Computed values

Within r2SCAN, Ge on Al's site next to Ge on Al's site in α-Al2O3 (R-3c) (in its lowest form at each charge) (remark: the pair may not be bound; not checked against measurements) is found to have a minimum principal component of the elastic dipole tensor, charge state -2, Fermi level at the valence band maximum (positive for expansion) of 16.0 eV, an intermediate principal value of the elastic dipole tensor (positive = expansive) for charge state -2, Fermi level at the VBM of 50.6 eV and a largest eigenvalue of the defect force-dipole tensor at charge -2, with the Fermi level at the valence band edge (positive when the defect expands the lattice) of 54.4 eV.